{"formula": "O vacancy near the interface of SiO₂ on the polar faces of GaN", "case": "1.1 Å into the amorphous SiO2 from interface 2, the N face, (000-1), of GaN against SiO2, total charge 0, reaction: Si-Si + a free H atom → Si• + H-Si, or a bridge of H", "xc": "LC-ωPBE", "remark": "one path at one site in one model; not checked against measurements", "reactant-state energy relative to the neutral site and a H atom in vacuum [eV]": 0.02, "transition-state energy relative to the neutral site plus a free H atom [eV]": 1.02, "ΔEFS vs. the neutral site and an isolated H atom [eV]": -1.00}